r2SCAN gives Ti₃Te₄ in R-3, No. 148 (+2% equibiaxial strain in (0001), other strain components zero) a strain energy E_s of 4.724 meV/atom and an average in-plane normal stress (+ tensile, − compressive) of 1.264 GPa.

WC predicts that HfTiGe₂O₈ in I-4, No. 82 (+1.6% biaxial strain parallel to (001)) has a strain energy E_s of 7.562 meV/atom and an average in-plane normal stress (+ tensile, − compressive) of 7.594 GPa.

PBEsol gives a two-dimensional crystal of ZrSnSSe₃ (uniaxial ΔL/L_0 = -1% along the in-plane direction orthogonal to a shortest lattice vector) a strain energy E_s of 0.706 meV/atom and a σ_2D (uniaxial, tensile positive) of -0.530 N/m.

rev-vdW-DF2 gives ruthenium tetroxide (RuO₄) in C2/c, No. 15 (-2% biaxial strain parallel to (100)) a strain energy E_s of 1.765 meV/atom and an average in-plane normal stress (+ tensile, − compressive) of -0.608 GPa.

PET-OMat-S (machine-learned potential) predicts that inverse Heusler Fe₂CoSi (+1% biaxial strain parallel to (001)) has a strain energy E_s of 1.908 meV/atom and an average in-plane normal stress (+ tensile, − compressive) of 2.749 GPa.

PBEsol predicts that KLiZnO₂ in C2/m, No. 12 (+3.6% [001] uniaxial strain) has a strain energy E_s of 4.397 meV/atom and a uniaxial stress (tension positive) of 3.601 GPa.

MACE-MPA-0+D3(BJ) (machine-learned potential) predicts that α-cristobalite germanium dioxide (+0.8% biaxial strain parallel to (100)) has a strain energy E_s of 0.328 meV/atom and an average in-plane normal stress (+ tensile, − compressive) of 0.430 GPa.

TM predicts that In3AlNAs3 in P3m1 (-1.2% biaxial strain in the (0001) plane) has a strain energy E_s of 3.023 meV/atom and an average in-plane normal stress (+ tensile, − compressive) of -1.638 GPa.

MACE-MPA-0+D3(BJ) (machine-learned potential) gives CdHg3S4 in P-43m (+3% biaxial strain in the (110) plane) a strain energy E_s of 11.31 meV/atom and an average in-plane normal stress (+ tensile, − compressive) of 2.352 GPa.

GFN1-xTB (tight binding) gives Pb₄CdTe₅ in I4/mmm, No. 139 (-2% biaxial strain parallel to (001)) a strain energy E_s of 20.76 meV/atom and an average in-plane normal stress (+ tensile, − compressive) of -5.866 GPa.

PET-MAD-S 1.6+D3(BJ) (machine-learned potential) gives Sr₈SnPbO₁₂ in R-3, No. 148 (-2% [11-20] uniaxial strain) a strain energy E_s of 2.081 meV/atom and a uniaxial stress (tension positive) of -2.180 GPa.

PET-OMat-S (machine-learned potential) predicts that Sr₂Zn₄Ga₃Sn in P-4m2, No. 115 (-1.2% biaxial strain parallel to (110)) has a strain energy E_s of 1.798 meV/atom and an average in-plane normal stress (+ tensile, − compressive) of -1.087 GPa.

PET-OMat-S (machine-learned potential) predicts that Sc4Pd2AgIn in R-3m (-1% biaxial strain in the (11-20) plane) has a strain energy E_s of 1.593 meV/atom and an average in-plane normal stress (+ tensile, − compressive) of -1.314 GPa.

PBEsol predicts that IrSbTe in P2₁3, No. 198 (+2% biaxial strain parallel to (111)) (remark: doubtful: two programs disagree under PBEsol) has a strain energy E_s of 13.14 meV/atom.

r2SCAN predicts that AgZnGaSe₃ in Cm, No. 8 (+0.5% [010] uniaxial strain) has a strain energy E_s of 0.124 meV/atom and a uniaxial stress (tension positive) of 0.321 GPa.

CHGNet 0.3.0 (machine-learned potential) predicts that HfNbF₆ in Fm-3m, No. 225 (+1% equibiaxial strain in (111), other strain components zero) has a strain energy E_s of 2.647 meV/atom and an average in-plane normal stress (+ tensile, − compressive) of 2.270 GPa.

MACE-MPA-0 (machine-learned potential) predicts that barium zincate (BaZnO₂) in P3₁21, No. 152 (-1% [0001] uniaxial strain) has a strain energy E_s of 0.431 meV/atom and a uniaxial stress (tension positive) of -0.787 GPa.

BEEF-vdW gives TiPtS₂Se₂ in P-3m1, No. 164 (-2.25% equibiaxial strain in (11-20), other strain components zero) a strain energy E_s of 4.795 meV/atom and an average in-plane normal stress (+ tensile, − compressive) of -1.389 GPa.

PET-MAD-S 1.6 (machine-learned potential) gives Y₃Sc₃RhPbSi in P-6, No. 174 (-3.6% equibiaxial strain in (0001), other strain components zero) a strain energy E_s of 31.16 meV/atom and an average in-plane normal stress (+ tensile, − compressive) of -6.304 GPa.

PET-OMat-S (machine-learned potential) predicts that MgZnMo₂N₄ in P-3m1, No. 164 (-1.2% [0001] uniaxial strain) has a strain energy E_s of 2.463 meV/atom and a uniaxial stress (tension positive) of -6.624 GPa.

PBEsol predicts that triclinic CaGe₂O₅ (-1.5% biaxial strain parallel to (001)) has a strain energy E_s of 4.290 meV/atom and an average in-plane normal stress (+ tensile, − compressive) of -4.014 GPa.

MACE-MPA-0 (machine-learned potential) predicts that Ca₂Ag₈BiSb in P-4m2, No. 115 (under +6.75% shear between [100] and [001]) has a strain energy E_s of 6.906 meV/atom and a τ_shear of 1.491 GPa.

PET-OMat-S (machine-learned potential) gives CrVZrN3 in P3m1 (+1.5% biaxial strain in the (0001) plane) a strain energy E_s of 3.468 meV/atom and an average in-plane normal stress (+ tensile, − compressive) of 3.567 GPa.

PET-OMAD-S (machine-learned potential) gives Ca₂Ga₂O₅ in Ima2, No. 46 (+2.4% [010] uniaxial strain) a strain energy E_s of 3.646 meV/atom and a uniaxial stress (tension positive) of 4.038 GPa.

vdW-DF3-opt1 gives AgCuO₂ in P2₁/c, No. 14 (under +3.6% shear between [100] and [010]) a strain energy E_s of 2.067 meV/atom and a τ_shear of 1.571 GPa.

r2SCAN gives RbZnAuTe2 in Cmme (+2.4% biaxial strain in the (010) plane, other dimensions held) a strain energy E_s of 4.716 meV/atom and an average in-plane normal stress (+ tensile, − compressive) of 0.953 GPa.

SevenNet-l3i5 (machine-learned potential) gives Cd₂Zn₃S₃Se₂ in R3m, No. 160 (uniaxial [0001] strain of +2.4%, laterally clamped) a strain energy E_s of 4.340 meV/atom and a uniaxial stress (tension positive) of 2.395 GPa.

MACE-MPA-0 (machine-learned potential) gives hafnium germanate (HfGeO₄) in Cmmm, No. 65 (-1.2% biaxial strain parallel to (100)) a strain energy E_s of 4.784 meV/atom and an average in-plane normal stress (+ tensile, − compressive) of -5.834 GPa.

PET-MAD-S 1.6 (machine-learned potential) gives Ca₂SrAl₂As₄ in C2/m, No. 12 (under +4.5% shear between [001] and [010]) a strain energy E_s of 2.812 meV/atom and a τ_shear of 0.649 GPa.

MACE-MPA-0 (machine-learned potential) gives Y₄SeTe₅ in C2/m, No. 12 (-2.4% biaxial strain parallel to (010)) a strain energy E_s of 8.525 meV/atom and an average in-plane normal stress (+ tensile, − compressive) of -1.713 GPa.

rMS-RPBEl predicts that In₆P₄AsSb in P3m1, No. 156 (-2% biaxial strain parallel to (0001)) has a strain energy E_s of 8.891 meV/atom and an average in-plane normal stress (+ tensile, − compressive) of -2.490 GPa.

rigid-ion Morse (force field) predicts that Sr2Sc2O5 in P4/mmm (-1.5% biaxial strain in the (100) plane) has a strain energy E_s of 3.372 meV/atom and an average in-plane normal stress (+ tensile, − compressive) of -2.574 GPa.